We ran hybrid DFT (HSE06) on the Os_{Si} defect in 4H-SiC (4H polytype, charge +1, spin 1/2, on the quasi-cubic site of Si, about Cs symmetry, nucleus: Os with 4 C at 1.95 to 1.98 Å, part of the defect and with the most spin) (remark: transition-metal guests' couplings missed their lab check; much of the isotropic part may be the PAW potential's error; the PAW potential made test molecules' isotropic parts too large; the orbital term is left out, and may be large; the isotropic part lacks core polarization; in a test radical the isotropic part was over 25% off the all-electron value) and found that its principal value of A(¹⁸⁹Os) with the smallest absolute value is -116 MHz, its ¹⁸⁹Os A-tensor principal component (middle by magnitude) is -117 MHz and its strongest principal component of the osmium-189 hyperfine interaction is -313 MHz. We ran hybrid DFT (HSE06) on the Os_{Ti} defect in rutile (TiO2) (charge +2, spin 1, about C2h symmetry, nucleus: Os with 6 O at 1.87 to 1.95 Å, part of the defect and with the most spin) (remark: transition-metal guests' couplings missed their lab check; much of the isotropic part may be the PAW potential's error; the PAW potential made test molecules' isotropic parts too large; the orbital term is left out, and may be large; the isotropic part lacks core polarization; in a test radical the isotropic part was over 25% off the all-electron value) and found that its principal value of A(¹⁸⁹Os) with the smallest absolute value is -244 MHz, its ¹⁸⁹Os A-tensor principal component (middle by magnitude) is -353 MHz and its strongest principal component of the osmium-189 hyperfine interaction is -362 MHz. When Os on Ga's site in wurtzite GaN in P63mc (charge +3, spin 1, about C3v symmetry, nucleus: Os with 4 N at 1.86 to 1.88 Å, part of the defect and with the most spin) is calculated with hybrid DFT (HSE06) (remark: transition-metal guests' couplings missed their lab check; much of the isotropic part may be the PAW potential's error; the PAW potential made test molecules' isotropic parts too large; the orbital term is left out, and may be large; the isotropic part lacks core polarization; in a test radical the isotropic part was over 25% off the all-electron value), the principal value of A(¹⁸⁹Os) with the smallest absolute value is -219 MHz, the ¹⁸⁹Os A-tensor principal component (middle by magnitude) is -236 MHz and the strongest principal component of the osmium-189 hyperfine interaction is -236 MHz.